DFT results

## CuNiSrZn2 in Cmcm
MACE-MPA-0 (machine-learned potential) results
remark: without LO-TO splitting
highest-frequency Γ mode without LO–TO splitting: 183 1/cm

## BaIO6Rh in P312
r2SCAN results
orientationally averaged effective hole mass (harmonic average): 4.106 m_e

## OsIr7 in Fm-3m
PBEsol results
near-Fermi-level density of states (DOS, window half-width ≈ 0.2 eV): 0.854 states/eV per atom

## BaCs2Sn2Te4 in C2/m
LDA results
remark: doubtful: it includes the strain energy of another functional's geometry
enthalpy of formation: -0.89 eV/atom